Calculated properties

C on O's site near the interface of amorphous HfO2 on amorphous In3GaZn2O8, 0.5 Å into the amorphous In3GaZn2O8 from interface 1 by HISS (remark: one site in one model; one charge is only metastable; the glass itself may hold the carrier; the same calculation in HSE06 missed its lab check) → -1/-2 trap level above the valence band edge of amorphous In3GaZn2O8 3.55 eV
near-interface N_O plus H in an a-Al2O3/a-In3GaZn2O8 stack, 6.9 Å into the amorphous In3GaZn2O8 from interface 1 by HSE06 (remark: one site in one model; a metastable level; the glass itself may hold the carrier; this method missed its lab check) → +1/0 trap level above the valence band edge of amorphous In3GaZn2O8 0.84 eV